{"formula": "NiRhCo8Pt", "sg": "No. 8", "xc": "DFT (r2SCAN)", "average distance between Rh and its 12 nearest neighbours [Å]": 2.553, "average distance between Ni and its 12 nearest neighbours [Å]": 2.519}
{"formula": "MnPtGe", "sg": "P-6m2", "case": "(11-20) surface, 8.5 Å film", "xc": "MS-B86bl", "density of states within about 0.2 eV of the Fermi energy [states/eV per atom]": 0.562, "spin polarisation near the Fermi level [%]": -14.91, "largest single-site spin moment (m_max) [μB]": 3.938}
{"formula": "MgHf3N", "sg": "No. 63", "case": "(110) surface plane, d_slab = 9.4 Å", "xc": "DFT (PBEsol)", "calculated VBM–CBM gap [eV]": 0.00}
{"formula": "NbMoO5", "sg": "P4/nmm", "xc": "DFT (PBEsol)", "cell volume per atom [Å³/atom]": 13.9}
{"formula": "Cd3Se2Te", "sg": "Cc", "case": "(010) surface, 11.4 Å film", "xc": "r2SCAN+rVV10", "ionisation energy [eV]": 5.78}
{"formula": "Ta3WCo6", "sg": "No. 1", "xc": "DFT (r2SCAN)", "calculated density [g/cc]": 13.88, "mean NN distance [Å]": 2.387, "a-axis length [Å]": 4.917, "b [Å]": 4.926, "lattice constant c [Å]": 6.447, "average distance between Ta and its 8 nearest neighbours [Å]": 2.601}
{"formula": "GdPtSi", "case": "thin (110)-oriented layer, film thickness ~7 Å", "xc": "DFT (PBEsol)", "a-axis length [Å]": 5.785, "b [Å]": 14.30, "mean NN distance [Å]": 2.547, "vertical distance between the top and bottom atoms [Å]": 5.737}
{"formula": "In4NP2As", "sg": "Cm", "case": "(010) surface, 6.0 Å film", "xc": "r2SCAN+rVV10", "ionisation energy [eV]": 5.26}
{"formula": "Sc5GeTe5", "sg": "No. 2", "case": "Se-on-Te substitution (SeTe) (site 3 of 3), substituted fraction x = 1/15", "xc": "DFT (PBEsol)", "density of states within about 0.4 eV of the Fermi energy [states/eV per atom]": 0.293}
{"formula": "SrTiP2O8", "sg": "C2/c", "case": "Cl substituting for O (site 4 of 4), 6.25% Cl", "xc": "AM05", "total spin magnetic moment of the cell [μB]": 1, "largest single-site spin moment (m_max) [μB]": 0.658}
{"formula": "Y3Zr3TaN8", "sg": "No. 166", "case": "neutral Ta self-interstitial (Ta_{i}), 60-atom supercell, referenced to the pure elements", "xc": "hybrid DFT (HSE06)", "remark": "doubtful: it includes the strain energy of another functional's geometry", "defect formation energy [eV]": 0.19}
{"formula": "RhNiCu4", "sg": "No. 123", "xc": "hybrid DFT (HSE06)", "density of states within about 0.4 eV of the Fermi energy [states/eV per atom]": 0.518}
{"formula": "Hf4InSn", "sg": "No. 124", "case": "Zr-on-Hf substitution (ZrHf), substituted fraction x = 1/16", "xc": "MACE-MPA-0 (machine-learned potential)", "substitution energy E_sub [eV]": -0.22}
{"formula": "Mn6GaGe", "sg": "P-6m2", "case": "Ni substituting for Mn (site 2 of 2), 1 in 18", "xc": "SevenNet-0 (machine-learned potential)", "substitution energy E_sub [eV]": -0.37}
{"formula": "CsLaTe2", "sg": "No. 166", "case": "neutral La-site vacancy (VLa), calculated in a cell of 28 atoms", "xc": "DFT (PBEsol)", "remark": "doubtful: the moment doesn't fit the electron count, so bands are partly filled on this k-mesh", "total spin magnetic moment of the cell [μB]": 2.508, "largest single-site spin moment (m_max) [μB]": 0.250}
{"formula": "NiTe", "sg": "No. 160", "case": "2D form, layer count 3", "xc": "mBEEF", "work function Φ [eV]": 4.96}
{"formula": "ScHfSb", "sg": "No. 129", "case": "Mg-on-Sc substitution (MgSc), substituted fraction x = 1/8", "xc": "DFT (r2SCAN)", "substitution energy E_sub [eV]": 0.96}
{"formula": "Zr2AuAg", "sg": "No. 99", "case": "(110) surface plane, d_slab = 7.4 Å", "xc": "hybrid DFT (HSE06)", "density of states within about 0.2 eV of the Fermi energy [states/eV per atom]": 0.556}
{"formula": "Y8Cu3Au3Zn2", "sg": "No. 139", "xc": "DFT (r2SCAN)", "E_f [eV per atom]": -0.55}
{"formula": "GeBiTe3", "sg": "No. 11", "xc": "DFT (LDA)", "E_f [eV per atom]": -0.11}
{"formula": "KScTi2O6", "sg": "No. 15", "xc": "DFT (PBEsol)", "calculated VBM–CBM gap [eV]": 3.36}
{"formula": "tetragonal PbTiO3", "case": "Ga-on-Pb substitution (GaPb), with 16.7% gallium", "xc": "DFT (r2SCAN)", "remark": "doubtful: the result may have an error that comes from the set-up or the analysis", "doped-site bond distance d_avg, averaged over the 8 nearest neighbours [Å]": 2.556}
{"formula": "CaMgTeSO8", "sg": "No. 156", "xc": "vdW-DF3-opt1", "remark": "doubtful", "directional harmonic mean hole mass ⟨1/m_h*⟩⁻¹ [m_e]": 2.991}
{"formula": "TaWSSe3", "sg": "No. 8", "xc": "r2SCAN+D3(BJ)", "density of states within about 0.4 eV of the Fermi energy [states/eV per atom]": 0.321}